crystal	symmetry	system	theory	remark	electron effective mass [m_e]
Al<sub>3</sub>InSe<sub>4</sub>	Cm	-	DFT (LDA)	-	0.38
Pb<sub>7</sub>S<sub>5</sub>Se<sub>2</sub>	P-1	-	HISS	doubtful	0.17
Hf<sub>2</sub>PtS<sub>2</sub>Se<sub>4</sub>	Cm	-	rev-vdW-DF2	-	1.39
RbBrF2	R-3m	-	DFT-r2SCAN	-	1.15
CdAl<sub>4</sub>As<sub>4</sub>Se	R3m	-	r2SCAN-L	doubtful	0.13
LaYNi<sub>2</sub>O<sub>5</sub>	Pm	-	DFT-PBEsol	-	1.75
Sc<sub>3</sub>BiSeS<sub>5</sub>	P2<sub>1</sub>/m	-	DFT-r2SCAN	-	1.33
Pb<sub>5</sub>SSe<sub>4</sub>	I4/m	-	rSCAN	-	0.15
Ga<sub>2</sub>NbPO<sub>8</sub>	P-4	-	DFT-r2SCAN	-	1.97
RhClI2	C2/m	sheet, 2 layers	r2SCAN+D3(BJ)	-	1.49
Ba<sub>6</sub>PtS<sub>5</sub>	C2/m	-	r2SCAN+rVV10	doubtful	1.29
Ag<sub>2</sub>CdSiS<sub>2</sub>Se<sub>2</sub>	Fmm2	-	optPBE-vdW	-	0.13